formula, symmetry, functional, superconducting temperature by isotropic Eliashberg theory [K]
Zr3Zn, P4/mmm, isotropic Eliashberg theory in PBEsol, 4.5